a single Cu adatom on Cu(100) with a 3:1 Cu:Pt mixed surface layer was studied in RPBE (remark: the same calculation in r2SCAN+rVV10 missed its lab check on metal adatoms; the added element's arrangement is assumed), where its E_ads (vs. isolated atom, negative = bound) equals -2.593 eV.
(La + Cl)-doped rutile TiO2 (8-f.u. cell, 2 Ti replaced with La, 2 O replaced with Cl) (lowest in energy of the configurations sampled, zero-stress P1 structure, undistorted rutile axes a ≤ b, monodomain at 0 K with strain held fixed) was studied in r2SCAN+rVV10 with PBEsol's Born charges and ε∞ (remark: this method missed its lab check; the rutile cell is probably only metastable; the rutile cell is partly reconstructed; a very soft mode makes the permittivity uncertain along one axis; undoped rutile TiO2 comes out much too soft), where its min. principal dielectric constant (static) equals 11.7, its intermediate principal value of the static permittivity tensor equals 23.3 and its maximum principal static relative permittivity equals 50.4.
Within r2SCAN+rVV10 on rescaled rev-vdW-DF2 geometries, one Ge atom filling a single Mo vacancy 1.5 Å beneath the Si-terminated (110) facet of Mo3Si (off-site relaxation of Ge) (remark: the same calculation in rev-vdW-DF2 missed its lab check on pure metals) is found to have a substitution energy of Ge for Mo relative to bulk Ge and bulk Mo of 0.78 eV and a ΔE_seg (this site minus the equivalent site at 4.1 Å depth) of -1.04 eV.
interstitial C near the interface of SiO2 on the polar faces of 4H-SiC (6.8 Å into the 4H-SiC from interface 1, the Si face, (0001), of 4H-SiC against SiO2, bonded to 1 C + 2 Si at charge +2, bonded to 1 C + 3 Si at charge -2, Fermi level at the VBM of 4H-SiC, against graphite) was studied in r2SCAN (remark: one site in one model; not checked against measurements), where its formation energy for a defect charge of +1 equals 5.13 eV, its formation energy for a defect charge of 0 equals 6.42 eV, its formation energy for a defect charge of -1 equals 8.47 eV and its formation energy for a defect charge of -2 equals 10.88 eV.
Within RPBE//rev-vdW-DF2, Cl atom transfer from adsorbed Al(CH3)2Cl to the Al-terminated Al3Ti(110) surface, leaving Al(CH3)2* (remark: this method puts whole depositions too far uphill; an adsorbate has partly split) is found to have a reaction energy relative to isolated adsorbed species, without coadsorbate interactions of -0.16 eV.
the reaction Ta(N(CH3)2)2(NH)* → Ta(N(CH3)2)2N* + H* on N-terminated ε-TaN(10-11) was studied in RPBE//rev-vdW-DF2 (remark: this method puts whole depositions too far uphill), where its reaction energy relative to isolated adsorbed species, without coadsorbate interactions equals -0.79 eV.
Within ωB97M-V/SMD//B3LYP-D4, the aqueous cleavage of the Ge-Ge bond of Ge(OH)2-Ge on an edge of a ten-atom cage cut from germanium and capped with H, as on a (100) face (a cluster model of germanium) by HF (3 further explicit waters, etchant at 1 mol/L, associative path) (remark: this method missed its lab check; in ωB97M-V/SMD it lies below a neighboring minimum, so is no barrier from that side) is found to have a Gibbs free energy of TS3 (H transfer) relative to the separated reactants at 25 °C of 119.9 kJ mol⁻¹ and a fourth transition-state free energy with respect to infinitely separated reactants (hydrogen transfer, 25 °C) of 120.6 kJ mol⁻¹.
The reaction O-[C4H12NSi]* + HfCpCl3 → O-Hf(C5H5)Cl2* + [C4H12NSi]Cl (HfCpCl3 = trichloro(cyclopentadienyl)hafnium) at a full inhibitor layer of bis(dimethylamino)dimethylsilane (bound by SiMe2(NMe2)2 + H* → SiC4H12N* + C2H7N; 1.7 per nm²) on amorphous HfO2 with 6.7 OH per 100 Å² of surface (1.19 nm² supercell, gas pressure 10 Pa) was studied in transition-state theory on HSE06-D3(BJ)//r2SCAN+rVV10 (remark: not checked against measurements; an unconfirmed saddle; one patch of a glass that a learned potential made; with estimated vibrations), where its log10 of the net rate per site in s⁻¹ at 150 °C, ignoring competing reactions equals -18.4, its log10 of the net rate per site in s⁻¹ at 250 °C, ignoring competing reactions equals -15.3 and its log10 of the net rate per site in s⁻¹ at 350 °C, ignoring competing reactions equals -13.1.
the gas-phase reaction MgCp(SiMe3) → MgCp + SiMe3 was studied in CCSD(T)//PBE0-D3(BJ) (remark: not checked against measurements), where its bond dissociation enthalpy at 298 K equals 243.5 kJ mol⁻¹.
Within BEEF-vdW on rescaled rev-vdW-DF2 geometries, Ru in place of one Mo atom in the top plane of the stepped Mo(321) surface (remark: the same calculation in rev-vdW-DF2 missed its lab check on pure metals) is found to have a substitution energy of Ru for Mo relative to bulk Ru and bulk Mo of -0.30 eV and a ΔE_seg (this site minus the equivalent site at 4.0 Å depth) of -0.80 eV.
An In atom (neighbours O at 2.15, 2.16, 2.18, 2.20, 2.22 and 2.27 Å; nearest metal In at 3.04 Å; 5.94 Å from the defect) at an O vacancy holding one H (charge 0; as H on metal; the missing O was bonded to 3 In and 1 Zn; nearest metals Zn at 2.1 Å, In at 2.1 Å, In at 2.2 Å, In at 2.4 Å and In at 3.4 Å) in a-In-Zn-O (cation ratio In:Zn = 5:1) was studied in HSE06 on r2SCAN geometries (remark: not checked against measurements; a learned potential made the glass; it may ionize in a larger cell; this method's Ga and In couplings were 30 to 70% too small in two measured radicals; the isotropic part lacks core polarization; this form is never the stable one in HSE06), where its isotropic hyperfine parameter a for In-115 equals 46.1 MHz, its smallest-magnitude principal value of the ¹¹⁵In hyperfine tensor equals 45.2 MHz, its middle eigenvalue of the In-115 hyperfine matrix (ordered by magnitude) equals 45.6 MHz and its largest-magnitude principal value of the ¹¹⁵In hyperfine tensor equals 47.4 MHz.
the gas-phase dissociative ionization e⁻ + Co(NH2)(chd) → Co(chd) + NH2⁺ + 2 e⁻ (chd: 1,3-cyclohexadiene) was studied in B2GP-PLYP-D3(BJ)//ωB97X-D3(BJ) (remark: not checked against measurements; a ground state's spin is unsure; spin-contaminated), where its thermochemical onset at 0 K equals 14.60 eV.
A Cl atom (bonded to Al; one of 2 alike) of intact adsorbed AlCl3 on (2×2)-O_hcp/Ru(0001) at θ_O = 0.25 (at a coverage of 0.99/nm²) was studied in PBEsol ΔSCF on r2SCAN+rVV10 geometries (remark: its lab check passed, but had no case like this), where its Cl 2p3/2 binding energy (referenced to the Fermi level, calibrated to one measured line) equals 198.66 eV.
Within PBE0-D3(BJ)/SMD//B3LYP-D4 with 12 explicit outer waters, the reaction [Sb(OH)(H2O)4]²⁺ ⇌ [Sb(OH)2(H2O)2]⁺ + H2O + H⁺ in aqueous solution (remark: the same calculation in ωB97M-V/SMD missed its lab check; the method's mean absolute error on like measurements is 2.2 log units) is found to have a pKa (25 °C) of -5.1.
Mg ad-cluster of 3 atoms on Si(111) with full H termination, one H to each top Si atom (minimum-energy configuration found, non-reacted with the surface) was studied in r2SCAN+rVV10 (remark: this method missed its lab check), where its cluster binding energy per atom vs. separated adatoms on the surface (positive = bound) equals 0.28 eV, its energy cost of splitting off one atom as an isolated adatom equals 0.64 eV, its formation energy per atom with respect to bulk metal equals 1.43 eV and its binding energy per atom relative to free atoms (positive = bound) equals 0.39 eV.
Cu on Cd's site at the intrinsic stacking fault on (111) in CdTe (F-43m) (charge -1) was studied in HSE06 on r2SCAN geometries (remark: not checked against measurements), where its dopant segregation energy at the site closest to the fault plane, taken from the side of the polar fault with the lower dopant energy, negative values meaning segregation is favored equals 0.032 eV and its dopant segregation energy at the most favorable site near the fault, taken from the side of the polar fault with the lower dopant energy, negative values meaning segregation is favored equals 0.021 eV.